Simulation summary

- potassium thorium fluoride (KThF5) (C2/c, #15): r2SCAN shifted to the HSE06 gap refractive index at 589 nm in a direction 15° from the a axis 1.48, principal index of refraction at λ = 589 nm with vibration direction 18° from c 1.49, refractive index along the b axis at 589 nm 1.50 [measured: KThF5 (phase not stated): refractive index = 1.475 (at 589 nm, middle principal value)]